Simulation summary

crystal & space group & functional & remark & result \\
\hline
Ag$_{2}$CuSn & P3m1 & PET-MAD-S 1.6 (machine-learned potential) & - & shear modulus (Hill average) 17.08 GPa; Young's modulus (Hill average) 47.93 GPa; elastic constant C11 100.9 GPa; elastic constant C12 73.19 GPa; elastic constant C13 67.48 GPa; elastic constant C33 128.1 GPa \\
SnWO$_{5}$ & Pc & PET-MAD-S 1.6 (machine-learned potential) & - & shear modulus (Hill average) 47.26 GPa; Young's modulus (Hill average) 121.2 GPa \\
KRbAu$_{2}$ & Fm$\bar{3}$m & DFT-PBE & - & shear modulus (Hill average) 7.25 GPa; Young's modulus (Hill average) 18.38 GPa; elastic constant C11 23.11 GPa; elastic constant C12 8.20 GPa; elastic constant C44 7.12 GPa; Poisson's ratio (Hill average) 0.267 \\
scacchite (manganese(II) chloride) & - & rVV10 & not the ground state & shear modulus (Hill average) 12.01 GPa; Young's modulus (Hill average) 31.23 GPa; elastic constant C11 65.06 GPa; elastic constant C12 23.30 GPa; elastic constant C13 12.53 GPa; elastic constant C33 29.79 GPa \\